First-principles data

Calculations on gaseous CoCp(C4H6) (C4H6: butadiene) with PBE0-D3(BJ) yield a shortest Co-C distance (centre to ligand) of 1.958 Å, a longest Co-C distance (centre to ligand) of 2.088 Å, an intrinsic atomic orbital charge on the central Co of 0.87 e and a Bader charge on the central Co of 0.68 e.

With PBE0-D3(BJ), we obtain for gaseous CoEt(CO)4 a shortest Co-C distance (centre to ligand) of 1.775 Å, a longest Co-C distance (centre to ligand) of 2.073 Å, an intrinsic atomic orbital charge on the central Co of 0.68 e and a Bader charge on the central Co of 0.61 e.

With ωB97X-D3(BJ), we obtain for gaseous Co(CO)2(NO)(PH3)⁺ (doublet, cation of: dicarbonyl(nitrosyl)(phosphine)cobalt) a shortest Co-C distance (center to ligand) of 1.937 Å, a longest Co-C distance (center to ligand) of 1.964 Å, a Co-N distance of 1.810 Å, a Co-P distance of 2.345 Å, a C-Co-C angle of 98 degrees and a smallest C-Co-N angle of 100 degrees.

Calculations on gaseous Co(EtCp)⁻ (quartet, anion of: (ethylcyclopentadienyl)cobalt) with ωB97X-D3(BJ) yield a shortest Co-C distance (center to ligand) of 2.206 Å and a longest Co-C distance (center to ligand) of 2.217 Å.

Calculations on gaseous Co(MeCp)(C2H4)2 with PBE0-D3(BJ) yield a shortest Co-C distance (centre to ligand) of 2.000 Å, a longest Co-C distance (centre to ligand) of 2.089 Å, an intrinsic atomic orbital charge on the central Co of 0.87 e and a Bader charge on the central Co of 0.66 e.